Simulation summary

Task: estimate the r2SCAN result for CoGePr (P4/nmm, No. 129) (remark: 4f moments left out).
Answer: total magnetic moment per atom 0.00 μB per atom